Computed values

An ordered monolayer of the amine C4H11N (R-NH2 → RNH2*, R = butyl) on pristine m-ZrO2(001) (1-molecule cell, 3.73 molecules/nm²) was studied in optB88-vdW on rev-vdW-DF2 geometries (remark: this kind of calculation missed its lab check; such changes were mostly too negative; the surface may rebuild to a lower form), where its ΔWF upon coating (vacuum-level offset, band bending not included) equals -2.35 eV.
An ordered monolayer of the carboxylic acid C8H8O2 (R-COOH → RCOO* + ½ H2, R = benzyl) on unmodified copper (100) (2-molecule cell, 5.26 molecules/nm²) was studied in BEEF-vdW on rev-vdW-DF2 geometries (remark: this kind of calculation missed its lab check; such changes were mostly too negative), where its work function shift ΔΦ on coating equals -0.44 eV.